When initially bare amorphous HfO2, after adsorbing 2.5 HF per nm² (1.20 nm² cell) is calculated with r²SCAN+rVV10 (remark: a rebuilt layer, which a real surface needn't reach; from a provisional projection; one patch of a glass that a learned potential made), the average ICOHP of the F-Hf bonds for added F coordinated to 2 Hf is -3.97 eV and the average F–Hf ICOBI of added F atoms coordinated to 2 Hf is 0.41.